Simulation summary

According to r²SCAN, Pd₄CuIn in No. 12 has a reflectance (450 nm) of 51 %, a reflectance (550 nm) of 57 %, a reflectance (633 nm) of 60 % and a reflectance (650 nm) of 61 %.
According to r²SCAN, Sr₃Au₂Zn₄ in No. 12 has a reflectance (450 nm) of 60 %, a reflectance (550 nm) of 62 %, a reflectance (633 nm) of 64 % and a reflectance (650 nm) of 66 %.
At the r²SCAN level, Rh₂AuSn₂ in No. 127 shows a reflectance (450 nm) of 44 %, a reflectance (550 nm) of 48 %, a reflectance (633 nm) of 44 % and a reflectance (650 nm) of 44 %.
At the r²SCAN level, Ca₂IrGa₃ in No. 166 shows a reflectance (450 nm) of 45 %, a reflectance (550 nm) of 58 %, a reflectance (633 nm) of 62 % and a reflectance (650 nm) of 63 %.
At the r²SCAN level, ScPdPtIn in No. 216 shows a reflectance (450 nm) of 35 %, a reflectance (550 nm) of 35 %, a reflectance (633 nm) of 60 % and a reflectance (650 nm) of 63 %.
At the r²SCAN level, Ta₇Fe₃B₈ in No. 191 shows a reflectance (450 nm) of 48 %, a reflectance (550 nm) of 49 %, a reflectance (633 nm) of 53 % and a reflectance (650 nm) of 54 %.
According to r²SCAN, Pd₇P₃ in No. 148 has a reflectance (450 nm) of 41 %, a reflectance (550 nm) of 49 %, a reflectance (633 nm) of 55 % and a reflectance (650 nm) of 55 %.
At the r²SCAN level, Nb₁₂Ga₃Si in No. 47 shows a reflectance (450 nm) of 53 %, a reflectance (550 nm) of 58 %, a reflectance (633 nm) of 57 % and a reflectance (650 nm) of 57 %.